benitoite-type BaSi4O9, point defect Ir(Si) (4-fold site), 1 in 8 | SevenNet-0 (machine-learned potential) | ΔE_sub 7.97 eV
gadolinium aluminate perovskite in No. 62, point defect Sn(Al), 1 in 8 | DFT-PBEsol | ΔE_sub 6.31 eV
Co4 Mn1 Y1 in No. 216, point defect Cd(Mn), 1 in 4 | DFT-HSE06 | ΔE_sub -0.40 eV
cubic perovskite strontium ferrate(IV) in No. 221, point defect Nb(Sr), 1 in 8 | r2SCAN+rVV10 (remark: doubtful) | ΔE_sub 1.11 eV
Cr1 N4 Nb1 Ti2 in No. 10, point defect Mo(Nb), 1 in 4 | r2SCAN+rVV10 (remark: doubtful: it includes the strain energy of another functional's geometry) | ΔE_sub 1.45 eV
Cd1 Se4 Te2 Zn5 in No. 8, point defect Ga(Zn) (site 5 of 5), 1 in 15 | PBEsol+D3(BJ) (remark: doubtful: it includes the strain energy of another functional's geometry) | ΔE_sub 0.77 eV
beta-HgS in F-43m, Au substituting for Hg, 1 in 27 | r2SCAN+D3(BJ) | ΔE_sub 1.32 eV
K2P2O5F2 in C2/c, Cs substituting for K, 1 in 8 | DFT-r2SCAN (remark: doubtful: the cell isn't fully relaxed) | ΔE_sub 0.23 eV
Hf1 Mo3 Si8 Ti4 in No. 25, point defect As(Si) (site 2 of 4), 1 in 16 | MS-B86bl (remark: doubtful: it includes the strain energy of another functional's geometry) | ΔE_sub 0.20 eV
La4InCl5 in P-1, S substituting for Cl (site 2 of 3), 1 in 20 | DFT-HSE06 | ΔE_sub -0.94 eV
Pd3 Ru1 Sc4 in No. 123, point defect Fe(Ru), 1 in 4 | DFT-PBEsol | ΔE_sub 1.04 eV
Ag1 Al1 Cd2 Te4 in No. 121, point defect P(Te), 1 in 16 | DFT-HSE06 (remark: doubtful: it includes the strain energy of another functional's geometry) | ΔE_sub 1.88 eV
F6 Ga1 Sn1 Tl1 in No. 143, point defect Pb(Sn), 1 in 6 | DFT-PBEsol | ΔE_sub -0.30 eV
Hg1 Pb2 Sr4 in No. 166, point defect Sc(Sr) (7-fold site), 1 in 16 | DFT-r2SCAN | ΔE_sub 1.44 eV
F7 K2 Mn2 Rb1 in No. 139, point defect Al(Mn), 1 in 4 | DFT-PBEsol (remark: not the ground state) | ΔE_sub -1.88 eV
Au1 In1 La1 Sr1 in No. 216, point defect Lu(La), 1 in 8 | vdW-DF2 (remark: doubtful: it includes the strain energy of another functional's geometry) | ΔE_sub 0.67 eV